First-principles data

Q: What does r2SCAN molecular dynamics give for the recoil ejection of S from the surface of initially bare m-HfO2(-111) in which O has been exchanged for S, 3.1 per nm² (outward normal impulse on an outermost sulfur atom bound to the surface via 2 hafnium neighbors, recoil energy 7.964 eV, one trajectory in a 1.31 nm² simulation cell at 0 K)?
A: The rise in potential energy 7.99 fs into the simulation is 1.28 eV, the rise in potential energy 17.16 fs into the simulation is 3.33 eV, the rise in potential energy 26.46 fs into the simulation is 4.82 eV, the rise in potential energy 40.28 fs into the simulation is 5.79 eV, the rise in potential energy 56.77 fs into the simulation is 6.16 eV and the rise in potential energy 74.75 fs into the simulation is 6.50 eV.

Task: estimate the r2SCAN molecular dynamics result for the recoil ejection of GeCl from the surface of Cl-passivated 2×1 Ge(100) surface with each dimer atom capped by a single Cl (GeCl fragment recoiling as a whole at 6.356 eV, direction 25° from the outward surface normal with azimuth drawn at random among open ones, held by 3 Ge-Ge bonds, Ge 2.03 Å down from the highest atom, 1.28 nm² cell, 0 K, one trajectory).
Answer: rise in potential energy 198.44 fs into the simulation 4.50 eV, rise in potential energy 242.41 fs into the simulation 4.31 eV, rise in potential energy 304.89 fs into the simulation 4.40 eV and rise in potential energy 354.01 fs into the simulation 4.52 eV

Q: What does r2SCAN molecular dynamics give for one impact of a neutral 25 eV Xe atom on Mo(110), with half a layer of O in threefold hollows (2×1) (incident along the normal, on a line that passes 0.97 Å from Mo 0.1 Å below the top and 1.70 Å from Mo at the top, slab at 0 K, depths below the host's highest atom, negative above it) (remark: one trajectory, not a mean)?
A: The rise in potential energy 1.3 fs into the simulation is -0.06 eV, the rise in potential energy 11.6 fs into the simulation is -0.08 eV, the rise in potential energy 22.3 fs into the simulation is 0.08 eV, the rise in potential energy 33.1 fs into the simulation is 0.89 eV, the rise in potential energy 44.3 fs into the simulation is 5.24 eV and the rise in potential energy 52.2 fs into the simulation is 11.19 eV.

Task: estimate the r2SCAN molecular dynamics result for the recoil ejection of SiH3 from the surface of H/Si(110) at 1 ML on top Si sites, with an excess of 9.6 H per nm² (individual trajectory after a 8.292 eV surface-normal kick toward the vacuum on SiH3 as a whole, linked to the slab by 1 Si–Si bond, its Si located 2.44 Å below the uppermost atom, 1.25 nm² cell at 0 K).
Answer: rise in potential energy 53.9 fs into the simulation 1.95 eV, rise in potential energy 62.84 fs into the simulation 2.20 eV, rise in potential energy 71.94 fs into the simulation 2.49 eV, rise in potential energy 82.04 fs into the simulation 2.83 eV, rise in potential energy 92.64 fs into the simulation 3.02 eV and rise in potential energy 104.45 fs into the simulation 3.07 eV